DFT results

Within PBEsol, Sc5Ir4Pd (#123) is found to have an E_f of -1.00 eV/atom.